Calculated properties

According to RPBE on r2SCAN geometries, Zr dissolved in hexagonal tantalum nitride in P-62m, No. 189 (chemical potentials bounded by the elemental phases or spontaneous vacancy formation, competing compounds not considered) (remark: the same calculation in r2SCAN missed its lab check; may not be converged with the cell's size; this route is in doubt) has an equilibrium activation energy for diffusion by the Ta vacancy mechanism, relative to its most stable site (Ta-rich limit) of 5.74 eV and an equilibrium activation energy for diffusion by the Ta vacancy mechanism, relative to its most stable site (N-rich limit) of 3.78 eV.